{"compound": "clean Mo(110) surface", "system": "reaction SiMe3(NHSiMe3) → hmds* + H* (by N-H scission; SiMe3(NHSiMe3) = hexamethyldisilazane), slab cell with a surface area of 1.12 nm²", "method": "r2SCAN+rVV10", "remark": "this method missed its lab check on barriers", "surface reaction barrier starting from the adsorbed state [eV]": 0.73, "ΔE_TS (vs. separated reactants) [eV]": -0.35}
{"compound": "an O vacancy with 2 Al in place of Hf and Zr beside it near the interface of orthorhombic Hf0.5Zr0.5O2(100) on amorphous SiO2", "system": "0.3 Å into the orthorhombic Hf0.5Zr0.5O2 from interface 1", "method": "HSE06 hybrid DFT", "remark": "one site in one model", "net spin magnetic moment in charge state -1 [Bohr magnetons]": 1, "Hirshfeld spin on the main spin-bearing atom, Si, q = -1 [Bohr magnetons]": 0.54}
{"compound": "gas-phase reaction SnCl4(SMe2) → SnCl4 + Me2S", "method": "a collision-limit estimate on ωB97M-V//PBE0-D3(BJ)", "remark": "not checked against measurements; at the collision or kT/h limit", "upper-limit estimate of log10(k_∞ / s⁻¹) at T = 300 °C": 13.1}
{"compound": "tungsten", "space_group": "Im-3m", "system": "randomly distributed O interstitials, defect-to-lattice-site ratio 12.0:100", "method": "DFT (PBEsol)", "remark": "not fully relaxed", "calculated density [g/cm3]": 18.6, "relative volume difference from the pristine crystal with the same number of sites (uncertain by 0.5 percentage points or more) [%]": 6.6}
{"compound": "TiN(111) with θ(O) = 1 at the next N sites and θ(H) = 1/3 on top of the O", "system": "reaction O-H* + Hf(NMe2)4 → O-Hf(NMe2)3* + HNMe2 (Hf(NMe2)4 = tetrakis(dimethylamido)hafnium) at a full inhibitor layer of trimethoxy(propyl)silane (bound by Si(nPr)(OMe)3 + H* → SiC5H13O2* + CH4O; 1.8 per nm²), slab cell with a surface area of 1.62 nm²", "method": "rev-vdW-DF2//r2SCAN+rVV10", "remark": "not checked against measurements; a surface atom is drawn up, over an unknown barrier; the separated products may be too high", "ΔE_rxn (separated reactants → separated products) [eV]": 0.16}
{"compound": "BaTiO3(001) thin-film capacitor (polar tetragonal P4mm phase) with TiC(001) electrodes at zero bias (short circuit)", "system": "17 cation planes thick, ending in TiO2, rock-salt TiC strained to fit the film, abrupt single-domain model", "method": "LDA on r2SCAN+rVV10 geometries", "remark": "not checked against measurements; the electrode is strained by up to 8.2%; carriers spilled into the film in r2SCAN+rVV10, so barriers and fields reflect a pinned band edge, not the interface", "out-of-plane internal field E_int in the film (positive if parallel to the polarization) [MV/cm]": -2.2}
{"compound": "polar orthorhombic (Pca21) ZrO2 with Lu on 6.25% of the cation sites and Nb on 6.25% of the cation sites", "system": "stress-free, one quasi-random Zr28Lu2Nb2O64 cell", "method": "DFT-LDA", "direction-averaged clamped-strain static permittivity": 25.1, "low-frequency dielectric constant along [100], the long axis, at constant strain": 21.8, "κ along b (static, fixed strain)": 27.5, "κ along the polar axis c (static, fixed strain)": 25.9}
{"compound": "amorphous 3:1:2 indium-gallium-zinc oxide", "system": "In atom (bonded to 5 O; 3.74 Å from the defect) at an O vacancy holding two H (charge +2; as one H on metal and a hydroxyl; the missing O was bonded to 2 In and 1 Ga; nearest metals In at 2.1 Å, In at 2.4 Å, Ga at 2.4 Å, Ga at 3.2 Å and Zn at 3.5 Å)", "method": "LAK on r2SCAN geometries", "remark": "such values missed their lab check, which had only other elements; a learned potential made the glass", "QCC C_Q for In-115 [MHz]": -360}
{"compound": "the gas-phase dissociative ionization e⁻ + ReO2(NH2) → ReO2 + NH2⁺ + 2 e⁻", "method": "r2SCAN-D4//ωB97X-D3(BJ)", "remark": "not checked against measurements", "thermochemical onset at 0 K [eV]": 15.66}
{"compound": "amorphous InGaZnO4 of low density (5.53 g/cm³)", "system": "O atom (bonded to 1 In, 1 Ga and 2 Zn; 2.61 Å from the defect) at an O vacancy (charge +2; the missing O was bonded to 1 In and 2 Ga; nearest metals In at 2.3 Å, Ga at 2.5 Å, Zn at 2.9 Å, Ga at 3.1 Å and Ga at 3.5 Å)", "method": "r2SCAN meta-GGA", "remark": "not checked against measurements; a learned potential made the glass; without the cell's charged background, about 0.2 eV higher per unit of positive charge; with the core hole its sign may differ", "initial-state O 1s core-level binding energy shift relative to the O average in the defect-free film [eV]": 0.65, "initial-state O 1s core-level binding energy shift relative to the same atom in the defect-free structure [eV]": 0.38}
{"compound": "the aqueous oxidation of the Si-H bond of Si(SiH3)2F-H (a cluster model of silicon) by H2O2 with HF", "system": "3 further explicit waters, etchant at 1 mol/L, its parts already together, one-step oxidation", "method": "ωB97M-V/SMD//B3LYP-D4", "remark": "this method missed its lab check", "electronic energy of the reactant complex relative to the isolated reactants [kJ/mol]": -26.2, "electronic energy of the transition state relative to the separated reactants (Si-O forms, H-O forms, Si-H breaks, O-O breaks and 4 H transfers) [kJ/mol]": 55.6, "relative electronic energy of the product complex (separated reactants set to zero) [kJ/mol]": -472.0}
{"compound": "gas-phase dissociative ionization e⁻ + Si(OH)3(OEt) → Si(OH)2(OEt) + OH⁺ + 2 e⁻", "method": "B2GP-PLYP-D3(BJ)//ωB97X-D3(BJ)", "remark": "not checked against measurements", "thermochemical onset at 0 K [eV]": 18.75}
{"compound": "amorphous Al2O3 with 7.2 OH/nm²", "system": "reaction [C5H7O2]* + Mo(C6H6)2 → [C5H7O2]Mo(C6H6)* + C6H6 at a full inhibitor layer of acetylacetone (enol) (bound by Hacac + OH* → C5H7O2* + H2O; 3.6 per nm²), less one molecule per cell,, 1.11 nm² surface unit cell, gas-phase pressure of 10 Pa", "method": "transition-state theory on optB88-vdW//r2SCAN+rVV10", "remark": "not checked against measurements; a lower path may exist; a structure isn't fully relaxed; an unconfirmed saddle; one patch of a glass that a learned potential made; the slab has a lower form; with estimated vibrations", "log10 of the site-normalised net rate (s⁻¹) at 150 °C, parallel reactions not considered": -16.7, "log10 of the site-normalised net rate (s⁻¹) at 250 °C, parallel reactions not considered": -13.3, "log10 of the site-normalised net rate (s⁻¹) at 350 °C, parallel reactions not considered": -11.0}
{"compound": "reaction Rh(cod)Cp(g) + 13/4 chd(g) → Rh(s) + 65/12 C6H6(g) + 21/4 H2(g)", "system": "chd: 1,3-cyclohexadiene, cod: 1,5-cyclooctadiene", "method": "RPBE//rev-vdW-DF2", "remark": "this method missed its lab check, putting depositions too far uphill", "E_elec(products) − E_elec(reactants) [eV]": -1.53, "free energy change of the reaction at 200 °C, 1 bar of each gas [eV]": -6.48, "free energy change of the reaction at 300 °C, 1 bar of each gas [eV]": -7.28, "free energy change of the reaction at 400 °C, 1 bar of each gas [eV]": -8.10}
{"compound": "CuAu-I ordered InGaAs2", "space_group": "P-4m2", "system": "complex formed by H at an interstitial site and a Ga-site vacancy, In and Ga in alternate (001) planes (the real alloy is mostly random), charge -2, atom: As with 1 H at 1.51 Å, 1 Ga at 2.46 Å and 2 In at 2.62 Å, 1.5 Å from the defect", "method": "r2SCAN meta-GGA", "net Bader charge on As in the ground state [e]": -0.29, "defect-induced change in the Bader charge on arsenic [e]": 0.40}
{"compound": "gas-phase reaction SrH2 → SrH + H", "method": "PBE0-D3(BJ)", "reactant Sr-H distance to the leaving group [angstrom]": 2.156, "total Wiberg-Mayer bond order to the leaving ligand": 0.50, "inverse compliance constant of the breaking bond [N/m]": 82, "Bader fragment charge of the leaving ligand before dissociation [e]": -0.75, "bond snapping energy (electronic, unrelaxed fragments) [kJ/mol]": 228}